## VRuNi₂ (space group P4/mmm)
r²SCAN results
remark: without LO-TO splitting
highest optical phonon frequency at Γ: 275 1/cm